| formula | case | method | Al-O bond length within the adsorbate [Å] | C-O bond length within the adsorbate [Å] | longest C-N bond length within the adsorbate [Å] |
|---|---|---|---|---|---|
| Al(C2H5)2(dmap) adsorbed on Al-terminated NiAl(100) | dmap: 1-dimethylamino-2-propoxide | rev-vdW-DF2 | 1.91 | 1.45 | 1.50 |